Calculated properties

Q: What does r²SCAN give for the (100) surface of Y3Au3Sb4 (I-43d) (ending in half a plane of Y2Au2 over 2 Sb, from the bulk band edges)?
A: The EA is 3.84 eV.

Task: estimate the r²SCAN result for tetragonal lead titanium oxide(1 0 0) surface (P4mm) (TiO2-terminated, with PbO beneath, from the bulk band edges).
Answer: ionization potential 5.47 eV
Experiment gives PbTiO3 (P4mm) an ionisation energy of 6.9 eV (valence band maximum relative to vacuum).

Task: estimate the HSE result for As on Ge's site next to N on O's site in rutile GeO2 (P42/mnm).
Answer: E_b for Fermi level in the middle of the gap (energy cost of separating the pair) 0.51 eV, E_b for Fermi level at the conduction band minimum (energy cost of separating the pair) 0.62 eV and E_b for neutral pair from neutral constituents (energy cost of separating the pair) 2.38 eV

Q: What does r²SCAN give for CaPtGa(1 0 1) surface (Pnma) (Ca2Pt-terminated, with Ga beneath)?
A: The azimuthally averaged tensile surface stress is 0.6 N/m.

Q: What does HSE give for CaSc2S4(1 0 0) surface (Pnma) (Ca-terminated, with S beneath, from the bulk band edges)?
A: The EA is 3.18 eV.

Q: What does r²SCAN with HSE06 band edges give for a H_i center in rubidium dihydrogen phosphite (RbH2PO3) (P2_1/c) (equilibrated with the crystal's decomposition phases)?
A: The defect formation energy with E_F halfway between the VBM and CBM is 1.31 eV.

Q: What does r²SCAN give for Ta2Pt3S8(1 1 0) surface (Pbam) (Pt-terminated, with S, S and Ta beneath)?
A: The depth of empty surface states below the conduction band minimum is 0.21 eV and the azimuthally averaged tensile surface stress is 0.0 N/m.

Task: estimate the r²SCAN+rVV10 with HSE06 band edges result for a Hg_S center in cinnabar (mercuric sulfide) (P3_221) (remark: further charges may be stable).
Answer: emission FWHM at 300 K for electron capture in charge state +2 0.38 eV

Task: estimate the r²SCAN result for NdNiGa2(0 1 0) surface (Cmmm) (Ga-terminated, with Nd beneath).
Answer: work function Φ 4.65 eV

Q: What does r²SCAN with HSE06 band edges give for a Vac_Tb center in Tb3CuSnS7 (P6_3)?
A: The ZPL energy for electron capture by the -2 charge state is 1.33 eV, the Franck–Condon shift for electron capture at charge -2 is 0.40 eV, the avg. phonon energy (e⁻ capture at q = -2) is 24 meV, the lower limit on the Huang–Rhys factor for electron capture by a center of charge -2 is 16.8, the classical CC-diagram barrier to nonradiative electron trapping by a defect of charge -2 is 0.54 eV and the peak photon energy emitted if electron capture by the -2 charge state is radiative is 0.93 eV.

Task: estimate the HSE result for the (1 0 1) surface plane of copper iron sulfide (CuFeS2) (I-42d) (Cu-terminated, with S and Cu beneath, from the bulk band edges).
Answer: ionization potential 6.36 eV

Task: estimate the HSE result for a Vac_I center in Nb3TeI7 (P3m1) (Wyckoff position 3d (0.5, 0.5, 0.22)).
Answer: (+/0) thermodynamic transition level above the valence band edge 0.94 eV and donor ionization energy (+/0) 0.23 eV

Q: What does r²SCAN with HSE06 band edges give for a Te_Y center in Y6TeO12 (R-3) (remark: further charges may be stable)?
A: The (3+/2+) thermodynamic transition level above the valence band edge is 1.46 eV, the (3+/2+) thermodynamic transition level below the conduction band edge is 3.29 eV, the (2+/+) thermodynamic transition level above the valence band edge is 1.49 eV and the (2+/+) thermodynamic transition level below the conduction band edge is 3.25 eV.

Task: estimate the r²SCAN result for Zn4BeS5(0 0 1) surface (I-4m2) (terminated by half a plane of Be, with S beneath, from the bulk band edges).
Answer: EA 2.99 eV

Task: estimate the r²SCAN with HSE06 band edges result for a Vac_Ge center in barium digermanide (BaGe2) (Pnma) (Wyckoff position 4c at (0.42, 0.25, 0.59)).
Answer: (2+/+) thermodynamic transition level above the valence band edge 0.06 eV, (2+/+) thermodynamic transition level below the conduction band edge 0.93 eV, (+/0) thermodynamic transition level above the valence band edge 0.36 eV and donor ionization energy (+/0) 0.63 eV

Task: estimate the r²SCAN result for RuIrO4(0 1 0) surface (Cmmm) (O-terminated, with RuIrO2 beneath).
Answer: work function Φ 5.59 eV

Q: What does r²SCAN+rVV10 with HSE06 band edges give for a C_As center in Sr3Al2As4 (C2/c) (site (0.16, 0.08, 0.57), multiplicity 8, Wyckoff letter f) (remark: further charges may be stable)?
A: The acceptor ionization energy (0/−) is 0.19 eV and the (0/−) thermodynamic transition level below the conduction band edge is 1.59 eV.

Task: estimate the r²SCAN result for BaNi2Al5(1 0 3) surface (Immm) (Ni-terminated, with BaAl5 beneath).
Answer: azimuthally averaged tensile surface stress 0.0 N/m

Q: What does r²SCAN give for the Mg–Ti antisite pair in ordered inverse spinel magnesium orthotitanate (charge: 0)?
A: The site-exchange energy for two neighboring atoms is 0.73 eV.

Task: estimate the HSE result for Si_Ga–S_As in gallium(III) arsenide (GaAs) (remark: shallow levels aren't counted).
Answer: most positive stable charge state 2 e and lowest stable q 0 e

Q: What does r²SCAN+rVV10 give for Ba2SeI2 (R-3m)?
A: The heat of formation is -2.13 eV per atom.

Task: estimate the r²SCAN result for the (1 0 0) surface plane of palladium diantimonide (PdSb2) (Pa-3) (Sb-terminated, with Pd beneath).
Answer: azimuthally averaged tensile surface stress -2.0 N/m

Q: What does r²SCAN give for the (112) surface of Sr2Au4GaSi3 (P-4m2) (ending in AuSi over Sr2Au2GaSi)?
A: The surface formation energy is 0.80 J m⁻².

Task: estimate the r²SCAN result for EuSi2O2N2 (P1).
Answer: Si–O nearest-neighbor distance 1.61 Å, Si–N nearest-neighbor distance 1.72 Å and Eu–O nearest-neighbor distance 2.47 Å